DFT results

Within r2SCAN, Li₂InAlS₄ (space group I4̄) is found to have a mass per unit volume of 2.77 g/cc, an energy above the lowest-energy combination of other phases of 1 meV per atom and a crystal binding energy relative to isolated atoms of 3.92 eV per atom. Within r2SCAN, Mg₂CoH₅ (space group I4/mmm) is found to have a mass per unit volume of 2.96 g/cc, an energy above the lowest-energy combination of other phases of 42 meV per atom, a crystal binding energy relative to isolated atoms of 2.74 eV per atom and a DOS(E_F) of 0.07 per eV per atom. As measured, Mg2CoH5 (P4/nmm) has a density of 2.882 g/cm³. Mg(OH)2·H2O (space group Cm) was studied in vdW-DF-cx, where its mass per unit volume equals 1.99 g/cc and its energy above the lowest-energy combination of other phases equals 51 meV per atom. Sc₂Tl (space group P6₃/mmc) was studied in r2SCAN, where its mass per unit volume equals 7.08 g/cc, its energy above the lowest-energy combination of other phases equals -26 meV per atom, its crystal binding energy relative to isolated atoms equals 3.75 eV per atom and its DOS(E_F) equals 0.87 per eV per atom. Within r2SCAN, FeCrO₄ (space group Cmcm) is found to have a mass per unit volume of 4.05 g/cc and a crystal binding energy relative to isolated atoms of 5.02 eV per atom. Within r²SCAN+U, MgMn₂FeO₄ (space group Pc) is found to have a mass per unit volume of 5.09 g/cc and an energy above the lowest-energy combination of other phases of 20 meV per atom. LiVO₂ (space group C2/m) was studied in r2SCAN, where its mass per unit volume equals 4.25 g/cc, its energy above the lowest-energy combination of other phases equals 32 meV per atom and its crystal binding energy relative to isolated atoms equals 5.53 eV per atom. Experiment gives LiVO2 (R-3m) a density of 4.4 g/cm³. Within r2SCAN, SiB₃ (space group P2/m) is found to have a mass per unit volume of 2.47 g/cc, an energy above the lowest-energy combination of other phases of -21 meV per atom and a crystal binding energy relative to isolated atoms of 5.85 eV per atom. In the lab, SiB3 (phase not stated) shows a density of 2.52 g/cm³ (orthorhombic).